Relaxed structures from a DFT study of perovskite BaZrO3 with 1 Al for Zr and 1 F for O in 8 formula units; lowest arrangement found, stress-free

They can include metastable forms, forms that only their symmetry keeps from distorting, and reference structures, such as a clean host or a free molecule. Many lattices were held, and may come from another functional. Learned potentials proposed many of the starting structures, and made any amorphous part.

A crystal, started in the perovskite structure (AlBa8Zr7O23F), relaxed in PBEsol with the lattice free:
{"group": "P4", "cell": {"a": 8.267, "c": 8.358}, "sites": [["Al", "1b", 0.5, 0.5, 0.2654], ["Ba", "4d", 0.2503, 0.7496, 0.4913], ["Ba", "4d", 0.2522, 0.7463, 0.0057], ["F", "1b", 0.5, 0.5, 0.0097], ["O", "1a", 0, 0, 0.0001], ["O", "1a", 0, 0, 0.4988], ["O", "1b", 0.5, 0.5, 0.4921], ["O", "2c", 0, 0.5, 0.001], ["O", "2c", 0, 0.5, 0.5002], ["O", "4d", 0.0074, 0.2503, 0.2508], ["O", "4d", 0.0269, 0.7493, 0.7491], ["O", "4d", 0.2529, 0.4752, 0.7573], ["O", "4d", 0.2607, 0.5061, 0.249], ["Zr", "1a", 0, 0, 0.2485], ["Zr", "1a", 0, 0, 0.7494], ["Zr", "1b", 0.5, 0.5, 0.7302], ["Zr", "2c", 0, 0.5, 0.2493], ["Zr", "2c", 0, 0.5, 0.7504]]}

A crystal, started in the perovskite structure (AlBa8Zr7O23F), relaxed in r2SCAN+rVV10 with the lattice free:
{"group": "P4", "cell": {"a": 8.304, "c": 8.369}, "sites": [["Al", "1b", 0.5, 0.5, 0.2655], ["Ba", "4d", 0.2503, 0.7497, 0.4921], ["Ba", "4d", 0.2531, 0.7463, 0.005], ["F", "1b", 0.5, 0.5, 0.0106], ["O", "1a", 0, 0, 0.0002], ["O", "1a", 0, 0, 0.4985], ["O", "1b", 0.5, 0.5, 0.4912], ["O", "2c", 0, 0.5, 0.0012], ["O", "2c", 0, 0.5, 0.5], ["O", "4d", 0.0022, 0.2504, 0.2507], ["O", "4d", 0.0096, 0.7492, 0.749], ["O", "4d", 0.2531, 0.4912, 0.7575], ["O", "4d", 0.2615, 0.5018, 0.2489], ["Zr", "1a", 0, 0, 0.2484], ["Zr", "1a", 0, 0, 0.7495], ["Zr", "1b", 0.5, 0.5, 0.7298], ["Zr", "2c", 0, 0.5, 0.2493], ["Zr", "2c", 0, 0.5, 0.7505]]}

A crystal, started in the perovskite structure (AlBa8Zr7O23F), relaxed in LDA with the lattice free:
{"group": "P4", "cell": {"a": 8.198, "c": 8.298}, "sites": [["Al", "1b", 0.5, 0.5, 0.2647], ["Ba", "4d", 0.2504, 0.7495, 0.4912], ["Ba", "4d", 0.2522, 0.746, 0.0062], ["F", "1b", 0.5, 0.5, 0.0095], ["O", "1a", 0, 0, 0.4988], ["O", "1a", 0, 0, 0.9999], ["O", "1b", 0.5, 0.5, 0.4918], ["O", "2c", 0, 0.5, 0.0009], ["O", "2c", 0, 0.5, 0.5002], ["O", "4d", 0.0091, 0.2503, 0.251], ["O", "4d", 0.0319, 0.7493, 0.7489], ["O", "4d", 0.2529, 0.4708, 0.7578], ["O", "4d", 0.2611, 0.5072, 0.2486], ["Zr", "1a", 0, 0, 0.2485], ["Zr", "1a", 0, 0, 0.7493], ["Zr", "1b", 0.5, 0.5, 0.7307], ["Zr", "2c", 0, 0.5, 0.2492], ["Zr", "2c", 0, 0.5, 0.7504]]}
